Simulation summary

HSE06 run on O vacancy with added NH near the interface of orthorhombic HfO2(100) on amorphous SiO2, at a depth of 0.3 Å in orthorhombic HfO2, measured from interface 1 (remark: one site in one model; a metastable level; the passivant doesn't stay bonded at the defect; a nearby site is lower; a lower state of another sort isn't counted; includes a wider rearrangement of the stack; its depth differs with its charge; this method missed its lab check) finished: ε(+3/+2) above the valence band of orthorhombic-phase HfO2 = 2.12 eV
r2SCAN+rVV10 run on RuAl(110)/Pca2_1-Hf0.5Zr0.5O2(001)/RuAl(110) heterostructure under short-circuit boundary conditions, 8 cation planes thick, ordered alloy, CsCl-type RuAl strained to fit the film, abrupt single-domain model, polarization counted from cubic fluorite, with 1 O removed for each outermost cation at its top interface, polarized away from the top interface, planes counted from the interface that the polarization points away from (remark: not checked against measurements) finished: N(E_F) in cation plane 7 = 0.0049 per eV per cation, N(E_F) in cation plane 8 = 0.091 per eV per cation
ωB97M-V/SMD//B3LYP-D4 run on aqueous cleavage of the Si-O bond of SiH2(SiH3)-OH (a cluster model of silicon) by acid hydrolysis with H3O⁺, 3 added explicit waters, c(etchant) = 1 mol/L, along the associative path (remark: this method missed its lab check; probably too high, as the hydronium must stay beside the bond) finished: Δ‡G at 25 °C (greatest increase from the reactants or any preceding local minimum) = 48.7 kJ mol⁻¹, log10(k_Eyring/s⁻¹) per bond at 25 °C with 1 mol/L etchant = 4.3, log_10 of the per-bond second-order Eyring rate constant (M⁻¹ s⁻¹) at 25 °C in the dilute limit = 4.3
r2SCAN ΔSCF on r2SCAN+rVV10 geometries run on uncovered (111) face of platinum, surface Pt atom (bonded to 9 Pt, and to C of the adsorbate; 0.2 Å above the adsorbate-free surface's top heavy atom) beside reacted SiMe3(NHSiMe3) (split into C5H16NSi2 (on Pt) and CH3 (on Pt)), surface coverage 0.94 nm⁻² (remark: its lab check passed, but had no case like this; other products may be lower) finished: E_B(Pt 4f7/2) (E_F = 0, calibrated to one experimental line) = 71.51 eV, ΔE_B(Pt 4f7/2) relative to the substrate line = 0.45 eV, initial-state contribution to the substrate-referenced platinum 4f7/2 binding-energy shift = -0.01 eV, screening component of the substrate-referenced platinum 4f7/2 binding-energy shift = 0.46 eV
ωB97M-V/C-PCM//B3LYP-D4 run on the aqueous oxidation of the Si-Si bond of SiHF2-SiH3 (a cluster model of silicon) by H2O2 with F⁻, 3 further explicit waters, etchant at 1 mol/L, its parts already together, multistep oxidation (remark: this method missed its lab check) finished: ΔG‡ at 25 °C (maximum rise in G from the reactants or any prior on- or off-path minimum) = 56.2 kJ mol⁻¹, log10 of the reaction rate per bond in 1/s from the Eyring equation at 25 °C with the preassociated etchant complex at 1 M = 2.9
RPBE//rev-vdW-DF2 run on CH3CH2CH2CH2* → CH3CH2CH2CH* + H* step on the (001) face of Al/Cu-terminated η2-CuAl, indexed with b < c < a (remark: not checked against measurements) finished: Δ_rE for separately adsorbed species = 0.64 eV
HSE06-D3(BJ)//r2SCAN+rVV10 run on amorphous SiO2 with 1.4 free OH per nm², ligand transfer O* + WOF4 → O-WOF3* + F*, which hands F to a top Si atom (originally bonded to 4 O), 1.45 nm² cell (remark: not checked against measurements; a higher saddle may lie on the way; one patch of a glass that a learned potential made; the site is in a strained three-membered ring; the surface is metastable, as it has a lower form) finished: activation energy from the adsorbed state = 0.86 eV, E_TS − E_separated reactants = -0.15 eV, activation energy of the reverse reaction = 2.02 eV, max_(i<j) (E_j − E_i) along the reaction path = 0.86 eV
LAK on r2SCAN geometries run on non-crystalline In–Ga–Zn oxide with [In]:[Ga]:[Zn] = 3:1:1, O atom (of a hydroxyl; neighbours Ga at 1.99 Å (which has 6 O), In at 2.21 Å (5 O), In at 2.51 Å (6 O); H at 0.982 Å; 0.98 Å from the defect) at interstitial H (charge +1; as a hydroxyl; nearest metals Ga at 2.4 Å, In at 2.6 Å, In at 2.7 Å, Zn at 2.8 Å and In at 3.0 Å) (remark: such values missed their lab check; a learned potential made the glass; the sign means little, as η is near 1) finished: oxygen-17 quadrupolar coupling C_Q = -5.41 MHz, electric-field-gradient (EFG) asymmetry η = 0.93
r2SCAN+rVV10 run on amorphous Zn2SiO4, reaction Zn-O + HF → Zn-F + H-O of one molecule with one Zn-O bond, at one 2.05 Å bond picked as typical, with the attacked Zn bonded to 4 O, and the leaving O to 1 Si and 2 Zn at angles of 104° and 116° to the bond, at the transition state (remark: a learned potential made the glass; other bonds change too) finished: q_Bader(attacked Zn) = 1.37 e, net atomic charge of the leaving O from Bader analysis = -1.50 e, Bader charge of the molecule-derived F = -0.79 e, partial charge (Bader) on the transferred H = 0.68 e
PBEsol on HSE06 geometries run on monoclinic hafnium oxide, complex of a Cu interstitial defect and Sn on the Hf site, charge 0, spin 1/2, about C1 symmetry, nucleus: O with 2 Hf at 2.02 to 2.12 Å and 1 Sn at 2.17 Å, 2.17 Å from the atom with the most spin (remark: this charge is never the stable one) finished: ¹⁷O isotropic hyperfine coupling constant = -78.1 MHz, electron–nuclear dipolar coupling constant T for ¹⁷O (A∥ = A_iso + 2T) = -11.8 MHz, nuclear quadrupole coupling constant of ¹⁷O = -1.88 MHz, N↑ − N↓ in the atom's Voronoi cell = 0.081 electrons
PBEsol on HSE06 geometries run on wurtzite aluminum nitride (P6_3mc, #186), complex of Zr on the Al site and Y on the Al site, charge state 0, total spin 1/2, point group approx. Cs finished: N↑ − N↓ summed over all Al atoms = 0.17 electrons, N↑ − N↓ summed over all N atoms = 0.27 electrons, N↑ − N↓ summed over all Y atoms = 0.11 electrons, N↑ − N↓ summed over all Zr atoms = 0.45 electrons
binary-encounter-Bethe (BEB) theory on G0W0 levels//ωB97X-D3(BJ) run on gaseous HfCl2(OEt), name: dichloro(ethoxo)hafnium (remark: not checked against measurements) finished: maximum total ionisation cross section by electron impact = 18.9 Å², electron ionization (EI) cross-section peak energy = 72 eV